Simulation summary

Formula & System & Functional & Remark & Result \\
\hline
the reaction Al(CH3)2* + RhF6* → Al(CH3)2F* + RhF5* on Al/Rh-terminated RhAl(110) & - & rev-vdW-DF2 & this method puts whole depositions too far uphill & surface reaction energy ΔE, each adsorbate in its own cell -4.16 eV \\
surface reaction MoO(CH$_2$CHCH$_2$)_ads → MoO_ads + CH$_2$CHCH$_2$_ads on Mo(110) with an O precoverage of 10.7 × 10¹⁴ atoms/cm² & 1.12 nm² cell & RPBE//rev-vdW-DF2 & this method puts whole depositions too far uphill; the layer rearranges into a higher form than its reference, and a lower one may exist; an adsorbed state may be short-lived; the layer has a lower arrangement that the search missed & surface reaction energy ΔE, each adsorbate in its own cell 0.81 eV \\
O(2×1)/W(110) (θ = 0.50 ML, threefold hollow) & reaction MoO2Cl2 → MoO2Cl* + Cl* (dissociative adsorption), 1.13 nm² cell & RPBE//r2SCAN+rVV10 & not checked against measurements; other bonds change too & product energy referenced to the separated reactants -0.40 eV \\
reaction Al(EtCp)(CH3)* → Al(CH3)* + (EtCp)* on Al/Ir-terminated IrAl(110) & - & RPBE//rev-vdW-DF2 & this method puts whole depositions too far uphill & surface reaction energy ΔE, each adsorbate in its own cell -0.14 eV \\
reaction Ru(Me-amd)2(CO)* → Ru(Me-amd)2* + CO* on Ru/Si-terminated CsCl-type RuSi(110) & Me-amd: N,N'-dimethylacetamidinate & r2SCAN+rVV10//rev-vdW-DF2 & this method puts whole depositions too far uphill & surface reaction energy ΔE, each adsorbate in its own cell -0.28 eV \\
bare Ru(0001) slab & reaction TiCl4 → TiCl4* (between the inhibitors) at a full inhibitor layer of butanethiol (bound by BuSH → C4H9S* + ½ H2; 5.7 per nm²), less one molecule per cell,, 1.57 nm² cell & rev-vdW-DF2//r2SCAN+rVV10 & not checked against measurements; the inhibitors move aside, over an unknown barrier & energy of the adsorbed products relative to the separated reactants -1.70 eV \\
Langmuir–Hinshelwood step RhCl$_2$* + H* → RhCl* + HCl* on the Si termination of RhSi(011) (structure type MnP, lattice constants b < a < c) & - & optB88-vdW//rev-vdW-DF2 & this method puts whole depositions too far uphill & surface reaction energy ΔE, each adsorbate in its own cell 0.91 eV \\
AlN(0001), with NH2 on three in four of the top Al atoms and NH3 on the rest & reaction N-H* + Hf(OiPr)4 → N-Hf(OiPr)3* + iPrOH (Hf(OiPr)4 = tetraisopropoxohafnium), 1.00 nm² cell & r2SCAN+rVV10 & not checked against measurements; the polar slab has an unscreened field & energy of the adsorbed products relative to the separated reactants -1.63 eV; net reaction energy with reactants and products at infinite separation -1.22 eV; gaseous product desorption energy 0.42 eV \\
a-Si$_3$N$_4$ surface bearing 4.3 NH$_2$ groups and 4.3 NH groups per nm² & reaction [C5H9O2]* + MoO2Cl2 → Cl* + [C5H9O2]MoO2Cl at a full inhibitor layer of pivalic acid (bound by tBuCOOH + NH2* → C5H9O2* + NH3; 3.4 per nm²), 1.16 nm² cell & rev-vdW-DF2//r2SCAN+rVV10 & not checked against measurements; its edge-sharing tetrahedra may be unusually reactive; one patch of a glass that a learned potential made; the slab has a lower form & net reaction energy with reactants and products at infinite separation 0.25 eV \\
amorphous Ta2O5 with 4.7 OH per nm² & reaction pyridine → C5H5N(H)* (in which the surface's O-H bond parts, with what it took from the surface in brackets), 1.27 nm² cell & ωB97M-V//r2SCAN+rVV10 & not checked against measurements; one patch of a glass that a learned potential made; the product isn't quite the equation's; the slab has a lower form & energy of the adsorbed products relative to the separated reactants -1.12 eV \\
tetragonal SrTiO$_3$(001) (clean, SrO-terminated) & etch step *Sr + *OH + HBr(g) → *Sr-Br + H2O(g) (HBr turning OH into H2O, with its Br going to Sr; once the site has reacted with 1 HBr), 1.21 nm² cell & rev-vdW-DF2//r2SCAN+rVV10 & not checked against measurements; other bonds change too & reaction energy from the separated reactants to the separated products, at the best site found -0.98 eV \\
a-WO$_3$ surface (4.1 OH nm⁻²) representing the native oxide of tungsten & reaction O-H* + HfCp2Cl2 → O-Hf(C5H5)2Cl* + HCl (HfCp2Cl2 = dichlorobis(cyclopentadienyl)hafnium), 1.46 nm² cell & r2SCAN+rVV10 & not checked against measurements; a structure isn't fully relaxed; one patch of a glass that a learned potential made & energy of the adsorbed products relative to the separated reactants -0.83 eV; net reaction energy with reactants and products at infinite separation -0.28 eV; gaseous product desorption energy 0.55 eV \\